- triclinic F8NaNp2 (P-1, #2): DFT-r2SCAN computed whole band gap of the insulating spin 6.29 eV